{"formula": "SbI₃F₈", "sg": "P1̄", "xc": "r2SCAN+D3(BJ)-ATM", "electron band mass [m0]": 3.85}